First-principles data

* Na4Mn4PAs3 (Pmm2), spin polarization neglected: optB88-vdW (remark: doubtful: it includes the strain energy of another functional's geometry) energy difference ΔE with respect to the ferromagnetically initialised state 183.5 meV per Mn atom
* L12 MnZn3 (Pm-3m), AFM, alternating (111) planes: DFT (PBEsol) (remark: doubtful: it includes the strain energy of another functional's geometry) energy difference ΔE with respect to the ferromagnetically initialised state 220.5 meV per Mn atom
* MnSb2Se4 (C2/m), no spin: optB88-vdW (remark: doubtful: it includes the strain energy of another functional's geometry) energy difference ΔE with respect to the ferromagnetically initialised state 1201 meV per Mn atom
* Mn3InC (Pm-3m), spin polarization neglected: DFT (r2SCAN) (remark: doubtful: it includes the strain energy of another functional's geometry) energy difference ΔE with respect to the ferromagnetically initialised state 648.5 meV per Mn atom